Calculated properties

* monoclinic Mg3Rh2Zn4(100) surface (C2/m), 4.2 Å thick: r2SCAN surface energy γ 1.52 J/m2
* Mn (Pm-3n), (110) surface, 8.5 Å film: PBEsol (remark: doubtful) surface energy γ 3.43 J/m2